Crystal  Space group  System  Theory  Remark  Workfunction [eV]
hexagonal Co3 La3 Sb1  P63/m  (0001) face, 10.6 Å slab  r2SCAN  doubtful  2.81
rhombohedral Rh4 Sc3 Zn1  R-3m  (10-10) face, 3.8 Å slab  r2SCAN  -  3.76
monoclinic As1 Ga2 Sb1  P21  (100) face, 11.4 Å slab  WC  -  4.48
Al4 Au1 Pd1  -  (101)-oriented slab, parent-cubic {111} orientation, thickness of about 14 Å, with replacement of the outermost aluminum by gallium  r2SCAN  -  4.52